Computed values

P replacing Si at a (101) twin boundary in NiSi (MnP-type), 0.99 at/nm² of solute by DFT (PBEsol) (remark: not checked against measurements; a lower structure may exist) => E_seg at the most stable site vs. the same site type in bulk NiSi (negative if bound) -0.21 eV